Simulation summary

HSE06 run on ilmenite-type MgMnO3, temperature: 300, grain: 20 finished: four-phonon scattering fraction for heat-carrying phonons at 300 K (BTE, HSE06) = 4.4 %, κ-weighted median phonon MFP (HSE06, BTE, 300 K) = 55.7 nm